Ge on Si's site next to interstitial Na in alpha-quartz SiO2 in P3221 (charge 0, spin 1/2, about C1 symmetry, nucleus: Na with 6 O at 2.19 to 2.41 Å, part of the defect, 2.76 Å from the atom with the most spin) was studied in r²SCAN on HSE06 geometries (remark: this charge is never the stable one; the isotropic part lacks core polarization), where its a_iso(²³Na) equals 2.38 MHz and its anisotropic HFCC b for Na-23 (A_parallel = a + 2b) equals 0.41 MHz.